PET-MAD-S 1.6 (machine-learned potential) run on CsPbBiBr6 in P312 finished: shear modulus (VRH average) = 2.61 GPa, isotropic Young's modulus in the Voigt–Reuss–Hill (VRH) scheme = 7.22 GPa, elastic stiffness c11 = 19.38 GPa, elastic stiffness c12 = 14.56 GPa, elastic stiffness c13 = 9.56 GPa, elastic stiffness c33 = 8.21 GPa
r2SCAN run on Ga₅Al₃P₅As₃ in P3m1 finished: ΔEf = -0.6 eV atom⁻¹
WC run on Cs₂Rb₂AuI₂Br in Cmmm finished: calculated VBM–CBM gap = 3.5 eV
r2SCAN run on BeZn3S3Se in R3m finished: ΔEf = -1.0 eV atom⁻¹
vdW-DF-C09 run on Li₂TlAlSe₄ in I-4, -3% biaxial strain in the (001) plane finished: V/N = 25 Å^3/atom
SevenNet-l3i5 (machine-learned potential) run on BaMoPO₆ in P312 (remark: not the ground state) finished: V/N = 14 Å^3/atom
HSE06 run on BeCu₂SiS₄ in I-42m, +3% biaxial strain in the (100) plane finished: calculated VBM–CBM gap = 2.7 eV
HSE06 run on SrWS₄ in I4₁/a finished: D_calc = 4.155 g/cm³, average nearest-neighbour interatomic distance = 2.339 Å, unit cell dimension a = 6.355 Å, lattice parameter c = 15.82 Å, average of the 8 shortest interatomic distances from the Sr site = 3.166 Å
PBEsol+DMFT run on BaRhSbO₆ in P312 finished: largest long-lived d-shell local moment in the paramagnetic state = 1.323 μB, maximum equal-time d-shell moment = 1.837 μB
HSEsol run on B2 NiMn, -1.6% uniaxial strain along [110] (remark: without LO-TO splitting) finished: maximum zone-center phonon frequency (no LO-TO splitting) = 277 1/cm
PBEsol run on Ta₂V₂CN₃ in Pmm2 finished: shear modulus (VRH average) = 240.6 GPa, isotropic Young's modulus in the Voigt–Reuss–Hill (VRH) scheme = 581.2 GPa, VRH Poisson's ratio = 0.208, longitudinal sound velocity vl (polycrystalline) = 7.692 km/s, vt (polycrystal) = 4.671 km/s, elastic Debye temperature θD = 719.4 K
r2SCAN run on CsInBr₂ in R-3m, +2.25% biaxial strain in the (0001) plane, other dimensions held finished: average nearest-neighbour interatomic distance = 3.485 Å, distance from indium to the closest atom in its first coordination shell = 3.426 Å, longest In bond length in the first coordination shell = 3.426 Å
LDA run on Ag₂CdGeTe₂Se₂ in C2 finished: V/N = 28 Å^3/atom
HISS run on MgScCu₄ in F-43m, on the lattice of MgYCu4 finished: calculated VBM–CBM gap = 0.0 eV
HSE06 run on rock salt cadmium oxide, +1.6% biaxial strain in the (001) plane, other dimensions held finished: frequency of the lowest Γ-point optical mode (negative values denote imaginary frequencies) = 205.1 1/cm
r2SCAN run on Ag₃VS₂Se₂ in Cmm2 finished: V/N = 28 Å^3/atom